First-principles data

- FeCo2Ni (space group I4/mmm): PBE density of states within about 0.2 eV of the Fermi level 0.989 states/eV per atom, mean Fermi velocity 3.055 10⁵ m/s, spin polarisation near the Fermi level -69.00 %, largest spin moment on one atom 2.602 μB
- Pt2Fe3 (space group I4/mmm): PBEsol density of states within about 0.2 eV of the Fermi level 0.845 states/eV per atom, spin polarisation near the Fermi level -38.09 %, largest spin moment on one atom 2.814 μB
- rock-salt ScS, +0.75% (110) biaxial strain: BLYP density of states within about 0.2 eV of the Fermi level 0.614 states/eV per atom, mean Fermi velocity 6.387 10⁵ m/s, energy relative to the unstrained cell 1.101 meV/atom, mean in-plane stress, positive in tension 1.166 GPa
- NbWSSe3 (space group P3m1), -0.5% (0001) biaxial strain: r²SCAN+rVV10 density of states within about 0.2 eV of the Fermi level 0.427 states/eV per atom
- TaS2, 2D form, +3.2% in-plane biaxial strain: BLYP density of states within about 0.2 eV of the Fermi level 0.731 states/eV per atom, energy relative to the unstrained cell 22.38 meV/atom, mean in-plane stress, positive in tension 2.919 N/m
- Ag2Cu2Al (space group R3m), uniaxial strain ∥ [0001]: +3.6%: PBEsol (remark: doubtful: the k-mesh, or the interpolation on it, may be too coarse) density of states within about 0.2 eV of the Fermi level 0.298 states/eV per atom
- Co3In2Bi2 (space group C2/m): LDA density of states within about 0.2 eV of the Fermi level 0.955 states/eV per atom, spin polarisation near the Fermi level -40.72 %, largest spin moment on one atom 1.210 μB
- RuTiCN (space group P63mc): r²SCAN density of states within about 0.2 eV of the Fermi level 0.415 states/eV per atom